DFT results

- V₆Mn₅Ir (Immm), recoil-free γ-ray resonance absorption by iridium-193: DFT-r2SCAN iridium quadrupole splitting Δ -0.33 mm/s, Vzz at the Ir nucleus -1.87 ×10²¹ V/m², EFG asymmetry parameter η at the Ir site 0.95
- TaNiRuPt (Pmmm): DFT-r2SCAN EFG asymmetry parameter η at the Ta site 0.43